DFT results

We ran PBE0-D3(BJ)/SMD//B3LYP-D4 with no outer waters on the aqueous conversion of [Sr(C6H5O7)(H2O)5]⁻ (dodecahedral, singlet, ligand bound by 1 alcohol OH and 2 carboxyl O, protonated at coordinated alcohol O) to [Sr(C6H5O7)(H2O)5]⁻ (dodecahedral, singlet, ligand bound by 3 carboxyl O, protonated at alcohol O) (ligand, in any protonation state: citrate) (remark: not checked against measurements) and found that its standard ΔG at 25 °C is 15.9 kJ mol⁻¹.

When gaseous ReO(NMe2) (name: (dimethylamido)oxorhenium) is calculated with B2GP-PLYP-D3(BJ)//ωB97X-D3(BJ) (remark: not checked against measurements; an electronic state is unsure), the vertical detachment energy of the anion is 1.56 eV.